First-principles data

Mg6Ta10C15 (space group Im-3m)
functional: r2SCAN
shear modulus: 173 GPa
E-modulus: 416 GPa